a collision-limit estimate on CCSD(T)//PBE0-D3(BJ) predicts that the gas-phase reaction Ir(C5Me5)(CO)2 → Ir(C5Me5)(CO) + CO (remark: not checked against measurements; a ground state's spin is unsure) has a log10 of an upper bound on the high-pressure rate constant in s⁻¹ (400 °C) of -2.5.

r²SCAN on HSE06 geometries gives the Ti–O complex (Ti_Hf–O_i) in ferroelectric orthorhombic hafnium dioxide (charge +1, spin 1/2, about C1 symmetry, nucleus: O with 3 Hf at 2.06 to 2.14 Å, 2.59 Å from the atom with the most spin) (remark: this charge is never the stable one; the electron may be partly the host's own) a quadrupole coupling eQVzz/h of ¹⁷O of 2.18 MHz and a net spin on the atom (in its Voronoi cell) of 0.027 electrons.

LAK on r²SCAN geometries gives an O atom (bonded to 2 Ga and 1 Zn; 2.28 Å from the defect) at an O vacancy with one H 2.0 Å away (charge -1; as H on metal; the missing O was bonded to 3 Ga; the metals nearest to the vacant site are Ga at 1.2 Å, Ga at 1.5 Å, Ga at 2.9 Å, Ga at 3.3 Å and Ga at 3.5 Å) in Ga-Zn-O in the amorphous phase (Ga:Zn at. ratio 5:1) (remark: such values missed their lab check; a learned potential made the glass; metals trap two of the electrons; includes a lasting rearrangement of the glass; the sign means little, as η is near 1) a quadrupole coupling C_Q of ¹⁷O of -5.71 MHz.

r²SCAN gives a Ge dangling bond with mixed back-bonding (two O, one Ge) near GeO2-covered Ge(001), model 2 (1.1 Å into the amorphous GeO2 from interface 1, total charge 0, reaction: Ge-H → bare Ge + H on a nearby anion) (remark: one path at one site in one model; the products have a lower arrangement; not checked against measurements) a reverse barrier of 0.08 eV and a reaction energy (final less initial state) of 0.98 eV.